r²SCAN run on tetragonal ZrTa₄Ir₅ [P4/mmm] finished: reflectance (450 nm) = 55 %, reflectance (550 nm) = 51 %, reflectance (633 nm) = 44 %, reflectance (650 nm) = 43 %